First-principles data

* cluster of 6 nickel atoms on hydroxylated monoclinic HfO2(-111) with 2.3 terminal OH per nm² and 2.3 bridging OH per nm², lowest-energy geometry found, no chemical reaction with the support: rev-vdW-DF2 (remark: the same calculation in r2SCAN+rVV10 missed its lab check; rests on an intact structure that is metastable against reacting with the surface; the program warned about an electronic state) E_frag (3 + 3 atoms, fragments adsorbed) 1.95 eV